DFT results

Crystal	Symmetry	Case	Theory	Remark	Result	experiment
FrInO2	I-42d	V_Fr^0 center, 32 atoms per supercell	HSE06	-	calculated widest band gap in the vicinity of the Fermi level 2.846 eV; calculated HOMO-LUMO gap 0.000 eV; total spin moment per cell 1 μB; maximum site-projected spin moment 0.074 μB	-
Co5Pt6W	Cmmm	(0 1 0) facet, 17.0 Å thin film	r²SCAN	-	surface energy γ 2.2 J/m2	-
MnPt4Fe2Co3	P2/m	-	N12	-	density of states within about 0.4 eV of the Fermi energy 1.262 states/eV per atom; spin polarization P close to the Fermi level -38.86 %; maximum site-projected spin moment 3.147 μB	-
GaSc5Te4	I4/m	(1 0 0) facet, 9.1 Å thin film	LDA	-	density of states within about 0.2 eV of the Fermi energy 0.719 states/eV per atom	-
Mo2SeTe3	C2/m	sheet, 2 layers	rMS-RPBEl	-	E_vac − E_CBM 3.9 eV	-
CuPt2	Cmcm	(0 0 1) facet, 9.7 Å thin film	TM	-	work function φ 5.4 eV	-
hexagonal Sb2Te	-	Be_Sb center (site 1 of 3), sublattice concentration 1/24	r2SCAN-L	-	density of states within about 0.4 eV of the Fermi energy 0.165 states/eV per atom	-
GeSi3Sr2Zn4	P-4m2	-	PBEsol	-	density of states within about 0.4 eV of the Fermi energy 0.215 states/eV per atom	-
GaYZr2	Cmcm	(1 1 0) facet, 8.3 Å thin film	LDA	doubtful: it includes the strain energy of another functional's geometry	surface energy γ 1.7 J/m2	-
GeSb2Se2Te2	R-3m	-	r²SCAN	-	lattice constant a 4.155 Å; unit-cell parameter c 38.32 Å; density ρ 6.341 g/cm3; mean nearest-neighbour (NN) spacing 2.907 Å; shortest interatomic distance d_min 2.813 Å	-
Cl6MgMnRb	C2	(1 0 0) facet, 6.5 Å thin film	HSE06	-	E_vac − E_CBM 6.0 eV	-
BrCuHgSe	Pmma	Sb_Hg center (site 2 of 2), sublattice concentration 1/8	PET-OMat-S+D3(BJ) (machine-learned potential)	-	ΔE_sub 0.9 eV	-
CaLa2Te3	P-3m1	-	r2SCAN+SOC	-	formation enthalpy -1.8 eV per atom	-
La2PTe	R3m	-	HSE06	-	density of states within about 0.4 eV of the Fermi energy 0.450 states/eV per atom	-
AcZn2VN4	I-42m	-	SevenNet-0 (machine-learned potential)	-	Voigt–Reuss–Hill shear modulus 38.26 GPa; Young's modulus (Voigt–Reuss–Hill average) 103.8 GPa; c11 199.8 GPa; c12 106.8 GPa; c13 97.54 GPa; c33 126.0 GPa	-
manganese aluminum	Pm-3m	-	PBEsol	-	density of states within about 0.4 eV of the Fermi energy 0.974 states/eV per atom; spin polarization P close to the Fermi level -76.44 %; maximum site-projected spin moment 1.847 μB	MnAl (τ, P4/mmm): ordered moment = 1.94 μB (for Mn)
Mo3S3Se5W	Pm	P_S center (site 1 of 3), sublattice concentration 1/6	r2SCAN+D3(BJ)	-	lattice constant a 5.651 Å; b-axis lattice constant 3.266 Å; unit-cell parameter c 12.62 Å; average of the 3 shortest interatomic distances from the doping site 2.405 Å; ΔV_atom/V_atom -0.778 %	-
Fe2Pt2PdNi3	C2/m	-	r²SCAN	-	V/N 13 A^3/atom	-
Sc7NiI12	R-3	neutral Sc vacancy (10-fold site), 40-atom cell, from the pure elements	r²SCAN	-	formation energy E_f 2.2 eV	-
HgS2Sn	P-3m1	(10-10) facet, 12.6 Å thin film	r²SCAN	-	surface energy γ 0.3 J/m2	-
silicon monotelluride	Cmc21	freestanding sheet, number of layers: 1	rVV10	-	ionization energy 4.5 eV	-
AuIn2Pd2Zn	Cm	-	BEEF-vdW	-	density of states within about 0.4 eV of the Fermi energy 0.292 states/eV per atom	-
AlAu4Y5	P4/mmm	(1 0 1) facet, 13.9 Å thin film	r2SCAN+SOC	doubtful: it includes the strain energy of another functional's geometry	surface energy γ 1.4 J/m2	-
Pd5Sn	Cmme	(1 1 0) facet, 4.5 Å thin film	WC	doubtful: it includes the strain energy of another functional's geometry	surface energy γ 1.6 J/m2	-